Simulation summary

Within r²SCAN, orthorhombic GdAu$_{2}$ in Pnma is found to have a volume of 21.9 Å³/atom.
Within PBE0, monoclinic Tl$_{3}$AlF$_{6}$ in C2/m is found to have a volume of 18.0 Å³/atom.
K2NiF4-type K$_{2}$CoF$_{4}$ was studied in r2SCAN+rVV10, where its density equals 3.36 g/cm³, its energy above competing phases equals -8 meV/atom and its cohesive energy equals 4.23 eV/atom. Measurements on it find a density of 3.22 g/cm³.
Within PBE, NiAsS in Pca21 is found to have a density of 5.93 g/cm³, an energy above competing phases of 8 meV/atom, a cohesive energy of 3.92 eV/atom and a states at Fermi level of 0.65 per eV per atom. Experimentally, NiAsS (phase not stated) has a density of 5.9 g/cm³.
triclinic Cs$_{3}$IO(IO$_{3}$)$_{2}$ in P1 was studied in r2SCAN+rVV10, where its theoretical least direct gap equals 2.34 eV.
Within PBE, SrZnSb2 in Pnma is found to have a theoretical band gap of 0.00 eV.
orthorhombic ScBC in Pmmm was studied in r²SCAN, where its theoretical band gap equals 0.00 eV.
Within r²SCAN, monoclinic NaBaI$_{3}$ in Cm is found to have a density of 4.03 g/cm³ and a cohesive energy of 3.15 eV/atom.
tetragonal CaPt$_{2}$O$_{4}$ in P4$_{2}$/mmc was studied in r²SCAN (remark: the magnetic order is undecided), where its largest atomic moment equals 0.10 μB, its magnetisation equals 0.07 T, its size of the spin polarisation at Fermi level equals 26 % and its lead of parallel spins over the best other order equals 2 meV per magnetic atom.
Within PBEsol+DMFT at 600 K with a fixed double counting, paramagnetic, CoZn3 in Pm-3m (double counting: fixed, kelvin: 600) is found to have a paramagnet's gap by DMFT of 0.0 eV, a mass enhancement by DMFT of 1.5, an electronic heat capacity coefficient γ by DMFT, per formula unit of 10.6 mJ/(mol K²), a paramagnet's largest lasting local moment along one axis by DMFT of 0.3 μB and a largest instantaneous local moment along one axis by DMFT of 1.32 μB.
LuTeF in Pnma was studied in r²SCAN, where its electronic permittivity by r2SCAN equals 5.84.
monoclinic SrLaInO$_{4}$ in C2/m was studied in r²SCAN, where its net moment equals 0.00 μB/atom.
Within r²SCAN, monoclinic Mo$_{2}$AlSi$_{3}$ in C2 is found to have an energy of formation of -0.41 eV/atom.
trigonal NaNi$_{2}$AlO$_{6}$ in P$\bar{3}$1m was studied in r2SCAN+rVV10, where its density equals 3.86 g/cm³, its energy above competing phases equals 32 meV/atom and its cohesive energy equals 4.91 eV/atom.
CrSiO3 in Pmma (transition: Néel) was studied in r2SCAN linear response, Monte Carlo, where its Néel temperature by linear response equals 102 K.
Ta4NiBe in I422 was studied in r²SCAN, where its energy of formation equals -0.20 eV/atom.
trigonal Pt$_{5}$In$_{4}$Al$_{2}$ in P3m1 was studied in r²SCAN, where its density equals 12.69 g/cm³, its energy above competing phases equals 152 meV/atom, its cohesive energy equals 4.75 eV/atom and its states at Fermi level equals 0.29 per eV per atom.
monoclinic Na$_{2}$Mn$_{2}$Cl$_{7}$ in C2/m was studied in r2SCANh, where its volume equals 23.6 Å³/atom.
Within r2SCAN+rVV10, hexagonal Rb$_{2}$GeBr$_{6}$ in P6$_{3}$mc is found to have a net moment of 0.00 μB/atom.
Within r²SCAN, orthorhombic Lu$_{2}$Ni$_{3}$ in Cmce is found to have a density of 10.74 g/cm³, an energy above competing phases of 23 meV/atom, a cohesive energy of 4.96 eV/atom and a states at Fermi level of 0.60 per eV per atom.
Within r²SCAN, orthorhombic CsAu in Pnma is found to have a density of 6.85 g/cm³, an energy above competing phases of -31 meV/atom and a cohesive energy of 2.42 eV/atom. Measurements on CsAu (CsCl type, Pm-3m) find a density of 7.065 g/cm³.
Within PBE, cubic CrPt$_{6}$Ga in Fm$\bar{3}$m is found to have a largest atomic moment of 2.74 μB, a magnetisation of 0.25 T, a size of the spin polarisation at Fermi level of 35 % and a lead of parallel spins over the best other order of 96 meV per magnetic atom.
orthorhombic GaSeI in Pca2$_{1}$ was studied in r2SCAN+D4, where its theoretical band gap equals 2.44 eV.
rhombohedral Mn$_{5}$Nb$_{2}$O$_{12}$ in R$\bar{3}$ was studied in r²SCAN, where its density equals 5.25 g/cm³ and its cohesive energy equals 5.68 eV/atom.